Computed values

DFT (PBEsol) run on Ni2Pd3Co [Amm2, no. 38] finished: V/N = 13 Å^3/atom